Calculated properties

compound; space group; system; functional; result
ordered HfSe1.5S0.5; Pmn2_1, No. 31; -; HSE06; computed band gap of the monolayer 1.36 eV
(101)-oriented B19 NbPt surface; -; top layer Nb, then Pt; r2SCAN; displacement of surface niobium atoms away from the middle of the slab -0.26 angstrom